Crystal, Space group, System, Theory, Substitution energy [eV]
LaCsTe2, R-3m, "Bi_Te, site fraction 1/14", HSE06, 2.8